Calculated properties

Within MACE-MPA-0 (machine-learned potential), Ge substituting for Si in MgCu2SiTe4 (space group I-42m) (1 in 4) is found to have a substitution energy of 0.0 eV. Within HSE06, a S$_\text{P}$ center in rhombohedral As$_3$La$_8$NP$_3$ (space group R-3m) (1 in 6) is found to have a substitution energy of -1.3 eV. Within optB88-vdW, a 2D slab of monoclinic HfPt$_4$S$_4$Se$_6$ (space group Cm) (2 layers) (remark: doubtful) is found to have an electron affinity of 4.9 eV. rhombohedral PdPt$_2$Si$_4$ (space group R-3m) was studied in PBEsol, where its bulk modulus equals 171 GPa. Within r2SCAN, monoclinic C$_5$Hf$_6$N$_3$Ta$_2$ (space group Pm) is found to have a lattice constant a of 5.596 Å, a lattice constant b of 3.224 Å and a lattice constant c of 10.67 Å. Within HSEsol+SOC, the (010) monoclinic Pb$_3$S$_5$Zn$_2$ surface (space group C2/m) (8.2 Å film) is found to have an electron affinity of 3.7 eV. Within HSE06, monoclinic ordered CaAl$_{0.25}$Ga$_{0.75}$AsO (space group Cm) is found to have a density of 4.169 g/cm³, a mean distance to the nearest neighbour of 2.112 Å, a lattice constant a of 23.96 Å, a lattice constant b of 3.900 Å, a lattice constant c of 6.754 Å and a β of the conventional cell of 106.4 °. A neutral Va$_\text{V}$ center (site 1 of 2) in rhombohedral CGeV$_2$ (space group R3m) (28-atom cell, from the pure elements) was studied in WC (remark: doubtful: it includes the strain energy of another functional's geometry), where its formation energy equals 3.0 eV.